LiAs2O3I (P321) by r²SCAN+rVV10 -> maximum zone-center phonon frequency without the nonanalytic correction 736 1/cm, dominant Raman peak position (120–400 cm⁻¹ window) 262 1/cm, Raman efficiency of the most intense line between 120 and 400 cm⁻¹ 2366.9 10⁻⁹ per cm and steradian, total Raman dS/dΩ (non-LO modes, 120–400 cm⁻¹) 3342.9 10⁻⁹ per cm and steradian, peak area of the strongest Raman mode in the 120–400 cm⁻¹ region normalized to the area of the entire spectrum 52 %